Computed values

[r²SCAN] monoclinic V8Cr2Ir in C2/m, no. 12, (51-1) slab, terminated by V8Cr2Ir over V8Cr2Ir: E_vac − E_F = 4.80 eV
[r²SCAN] Sc2Co12P7 in P-6, (11-20) surface, ending in CoP over P: E_vac − E_F = 4.57 eV
[r²SCAN] tetragonal V5SiC2 in I4/mcm, no. 140, (101) slab, terminated by half a layer of V over V and C: E_vac − E_F = 3.63 eV
[r²SCAN] hexagonal Nb3VSe6 in P6_322, no. 182, (0001) slab, terminated by V over 3 Se: E_vac − E_F = 2.84 eV
[r²SCAN] cubic Rh2CuGe in Fm-3m, no. 225, (111) slab, terminated by half a layer of Cu over Rh: E_vac − E_F = 4.55 eV
[r²SCAN] orthorhombic LaFe2AsN in Cmcm, no. 63, (001) slab, terminated by LaAs over Fe: E_vac − E_F = 2.89 eV
[r²SCAN] Fe2TiGa in Fm-3m, (100) surface, ending in TiGa over 2 Fe: E_vac − E_F = 3.50 eV
[r²SCAN] L10 iron palladium, (101) slab, terminated by FePd over FePd: E_vac − E_F = 4.61 eV